HSE06 hybrid DFT predicts that FrAgSnCl2F4 [C2] (+1.6% biaxial strain in the (001) plane) has a calculated minimum vertical band gap of 4.396 eV.

r2SCAN meta-GGA gives NbMo6 [R-3m] (+1.2% biaxial strain in the (0001) plane) a N(E) within ~0.2 eV of E_F of 0.500 states/eV per atom, a ΔE vs. the undeformed cell of 5.144 meV atom⁻¹ and an avg. in-plane stress (+ = tension) of 4.542 GPa.

DFT-LDA gives C5H10F6N2O4Se2 [P21/c] a formation enthalpy of -0.7 eV per atom.

HSE06 hybrid DFT predicts that NbW5Mo2 [I4/mmm] has a N(E) within ~0.4 eV of E_F of 0.336 states/eV per atom.

TM predicts that Sc5In3 [P4/mmm] has a calculated energy band gap of 0.0 eV.

GAM predicts that Pb2YFe3O8 [P4/mmm] (remark: doubtful: it includes the strain energy of another functional's geometry) has a formation enthalpy of -1.3 eV per atom.

PET-OMAD-S+D3(BJ) (machine-learned potential) predicts that C2ClNO [P-1] (at 0.5 GPa) has a mean atomic volume of 16 Å³/atom.

r2SCAN meta-GGA gives MoAs2 [Cmc21] (at 6 GPa) a longest As–neighbour distance in the first coordination sphere of 2.578 angstrom and a volumetric change of -3.594 %.

DFT (PBEsol) gives La2AgAuSn4 [Amm2] a N(E) within ~0.2 eV of E_F of 0.438 states/eV per atom.

Experimentally, Si0.5Ge0.5 (alloy, amorphous) has an optical gap of 1.45 eV (film, hydrogenated a-Si,Ge:H, about 50 at.% Ge, glow discharge, Tauc plot). r2SCAN meta-GGA predicts that zinc-blende SiGe (-2.4% uniaxial strain along [001]) has a calculated energy band gap of 0.4 eV.

HSE06 hybrid DFT predicts that Hf2NbNi4Ge4 [Immm] has a mean atomic volume of 14 Å³/atom.

mBEEF gives BaYSe2H [P4/mmm] a mean atomic volume of 27 Å³/atom.

r2SCAN meta-GGA gives In5PSb4 [Cmmm] (at 1 GPa) a mean atomic volume of 27 Å³/atom.

r2SCAN meta-GGA predicts that C16H4Cl4Bi4 [P-1] has a calculated energy band gap of 0.0 eV.

TM gives WCo2 [Fd-3m] (spins ferromagnetic) (remark: doubtful: it includes the strain energy of another functional's geometry) a formation enthalpy of 0.0 eV per atom.

HSE06+D3(BJ) predicts that C17H15NO4 [P1] has a calculated energy band gap of 3.5 eV.

AM05 gives Ru2CoAgAl6 [Amm2] (at 15 GPa) a N(E) within ~0.2 eV of E_F of 0.349 states/eV per atom.

TM predicts that B11 TiAu [P4/nmm] (-3% biaxial strain in the (110) plane) has a N(E) within ~0.2 eV of E_F of 0.509 states/eV per atom, a mean carrier speed at the Fermi energy of 4.039 10⁵ m/s, a ΔE vs. the undeformed cell of 36.88 meV atom⁻¹ and an avg. in-plane stress (+ = tension) of -12.24 GPa.

r2SCAN+D3(BJ) predicts that Bi3SbSe2Te4 [Pm] (-2% biaxial strain in the (010) plane) has a mean atomic volume of 32 Å³/atom.

DFT (PBEsol) predicts that Cd4HgZnTe6 [P3m1] (+1% uniaxial strain along [0001]) has a ΔE vs. the undeformed cell of 0.555 meV atom⁻¹ and a uniaxial normal stress (compression negative) of 0.601 GPa.

vdW-DF2 gives TiMo3Se2Te6 [P3m1] (on the lattice of ZrMo3Se2Te6) a N(E) within ~0.4 eV of E_F of 0.358 states/eV per atom.

PBEsol+SOC predicts that La2As [I4/mmm] has a N(E) within ~0.2 eV of E_F of 1.322 states/eV per atom.

DFT (PBEsol) predicts that Fe3Si4 [C2/m] (spins alternating (010) planes) has a mean atomic volume of 12 Å³/atom.

PET-OMAD-S (machine-learned potential) gives SrCaAu2Ga2 [P-3m1] (-3% uniaxial strain along [0001]) a mean atomic volume of 22 Å³/atom.